Calculated properties

Compound; Symmetry; Case; Method; Remark; Result; measured
Zn3Mg2S2Te3; R3m; -; PET-MAD-S 1.6 (machine-learned potential); -; formation energy -0.92 eV per atom; -
Au3Pd2; Immm; -; PBEsol; -; lowest optical phonon at the zone centre (negative if imaginary) 62.04 cm⁻¹; -
zincblende gallium(III) nitride; F-43m; -2.4% biaxial strain in the (001) plane; r2SCANh; -; computed smallest direct gap 2.920 eV; unstrained GaN (zincblende, F-43m): band gap = 3.3 eV (0 K, direct)
C40 VSi2; P6222; -; WC; -; density of states within about 0.2 eV of the Fermi level 0.581 states/eV per atom; -
LaRhGa6; P4/mmm; -; HSE06; -; computed band gap 0.00 eV; -
Ti-Rh-Co-Ni compound Ti2Rh2Co3Ni; Fmmm; +2.4% uniaxial strain along [001]; HSE06; -; "density of states within about 0.2 eV of the Fermi level 0.328 states/eV per atom; energy relative to the unstrained cell 5.312 meV/atom; uniaxial stress, positive in tension 6.175 GPa"; -
MgSiSe3; R-3; -; BLYP; -; formation energy -0.54 eV per atom; -
tantalum niobium nitride (Ta2NbN3); Amm2; -; optB86b-vdW; -; volume 10.9 Å³ per atom; -
Pb4GeSn3; Amm2; -1.6% biaxial strain in the (010) plane; PET-MAD-S 1.6 (machine-learned potential); -; volume 36.0 Å³ per atom; -
InGa4P3As2; I-4m2; -; HSE06; -; computed band gap 1.64 eV; -
Ca2ZrSnN4; P2/m; at 4 GPa; HISS; -; computed band gap 2.82 eV; -
Ta-Nb compound Ta2Nb5; R-3m; -; HSE06; without LO-TO splitting; highest zone-center phonon 194 cm⁻¹; -